Simulation summary

- CdO (P4₂/mnm): HSEsol calculated minimum direct band gap 1.023 eV [expt.: CdO (Fm-3m): smallest direct gap 2.22 eV (polycrystal, optical, degenerate n-type, annealed at 800 C, Burstein shifted, photocurrent spectroscopy)]
- tetragonal BaO₃Ti (P4mm), neutral vacancy on the O sublattice (next to 1 Ti), supercell of 30 atoms: DFT-PBEsol (remark: doubtful: the moment doesn't fit the electron count, so bands are partly filled on this k-mesh) total magnetic moment per cell 1.186 Bohr magnetons, maximum atom-resolved spin moment 0.113 Bohr magnetons
- Ag₂In₃, slab model of the (0001) surface, thickness ≈ 12 Å, Sb substituted for the outermost In: DFT-PBEsol workfunction 4.34 eV
- Br₆CsPdRb (F-43m): DFT-r2SCAN volume 33.3 Å³ per atom
- AlAs₃BIn (Imm2): DFT (LDA) (remark: doubtful: it includes the strain energy of another functional's geometry) ΔEf 0.00 eV per atom
- ordered Hf₀.₅Zr₀.₅O₂ (P2₁/m), (0 0 1) slab, slab thickness = 7.1 Å: revPBE (remark: doubtful: the cells may differ in a second way, such as a distortion that only some of them made, so their differences needn't come from the stated change) ionization energy 5.81 eV
- ordered GeS₀.₂Te₀.₈ (Cm), (0 1 0) slab, slab thickness = 4.1 Å: DFT (LDA) surface energy per unit area 0.37 J/m^2
- CSn (P6₃mc), neutral vacancy on the Sn sublattice (site 1 of 2), 32-atom supercell, C-rich conditions: PET-OMat-S (machine-learned potential) defect formation enthalpy ΔHf 7.36 eV
- PtSiTi (Pnma), (0 0 1) slab, slab thickness = 7.3 Å: DFT (LDA) workfunction 4.24 eV
- β-Na₃S₄Sb: DFT (LDA) calculated bandgap energy 1.81 eV
- NbS2Cl2 (C2/m), sheet, 1 layer: rev-vdW-DF2 energy of cleavage 0.27 J/m^2
- GeSiCSn (R3m), (11-20) surface, 9.4 Å film: DFT-PBEsol (remark: doubtful: it includes the strain energy of another functional's geometry) surface energy per unit area 1.18 J/m^2
- Ba₂CaO₆Os (Fm-3m), (1 1 0) slab, slab thickness = 11.9 Å: DFT-PBE (remark: doubtful) electronic density of states near the Fermi level (within about 0.2 eV) 0.308 states/eV per atom, degree of spin polarisation around EF 91.58 %, maximum atom-resolved spin moment 0.946 Bohr magnetons
- Al₄Ni₃Pt (C2/m), Pb-for-Pt substitution, 1 out of 4: DFT-r2SCAN electronic density of states near the Fermi level (within about 0.4 eV) 0.335 states/eV per atom
- GeO₈SiSnZr (Imm2): DFT-PBEsol electron band mass 0.31 m_0
- OsPZr (P31m), Se-for-P substitution (next to 6 Os and 3 Zr), 1 out of 9: DFT-PBEsol (remark: doubtful: the average over energy may be far from the value at the Fermi level itself, and can even change the other way) electronic density of states near the Fermi level (within about 0.4 eV) 0.453 states/eV per atom